PBE run on lanthanum scandium oxide La3ScO6 (R3) (remark: doubtful) finished: hole eff. mass (directional harmonic avg.) = 2.684 m_0